DFT results

Au2GaBr6 (space group C2/c, no. 15) by r2SCAN+rVV10 -> mean energy of the filled bromine 4p states measured from the Fermi level -3.37 eV
CaLaMg2 (space group P4/mmm, no. 123) by DFT (r2SCAN) -> saturation magnetization 0.037 T, DOS spin polarization at EF 1 %